HfTi2TaN4 (P-6m2)
functional: r2SCAN
shear modulus μ: 189 GPa
Young's modulus: 469 GPa

rhombohedral Be₂HP (R3̄m, rhombohedral)
functional: r2SCAN
shear modulus μ: 58 GPa
Young's modulus: 141 GPa

trigonal In₂S₄Sc (P3̄m1, trigonal)
functional: r2SCAN+rVV10
shear modulus μ: 17 GPa
Young's modulus: 43 GPa

rhombohedral Ge₅Li₁₃Mg₃Pd₅Te₃ (R3m, rhombohedral)
functional: r2SCAN+rVV10
shear modulus μ: 28 GPa
Young's modulus: 73 GPa

hexagonal C₁₂Mo₄Re₃W₅ (P6̄, hexagonal)
functional: r2SCAN
shear modulus μ: 298 GPa
Young's modulus: 718 GPa

rock-salt LaN (Fm-3m)
functional: r2SCAN+rVV10
shear modulus μ: 74 GPa
Young's modulus: 187 GPa

orthorhombic GaSiY (Cmcm, orthorhombic)
functional: r2SCAN
shear modulus μ: 51 GPa
Young's modulus: 128 GPa

BiAsTe3 (R3m)
functional: r2SCAN+rVV10
shear modulus μ: 20 GPa
Young's modulus: 49 GPa